{"formula": "AuPd", "sg": "#166", "case": "+2.4% uniaxial strain parallel to [1-100]", "xc": "rev-vdW-DF2", "remark": "doubtful: the average over energy may be far from the value at the Fermi level itself, and can even change the other way", "density of states within about 0.2 eV of the Fermi level [states/eV per atom]": 0.681}
{"formula": "Mo4N4Ta3W", "sg": "#99", "xc": "DFT-PBE", "density of states within about 0.4 eV of the Fermi level [states/eV per atom]": 0.319}
{"formula": "KLaO6Ti2", "sg": "#38", "case": "at p = 4 GPa", "xc": "DFT-r2SCAN", "calculated smallest direct gap [eV]": 2.490}
{"formula": "Al2N3Y", "sg": "#71", "xc": "rev-vdW-DF2", "remark": "without LO-TO splitting", "top optical phonon [cm⁻¹]": 646}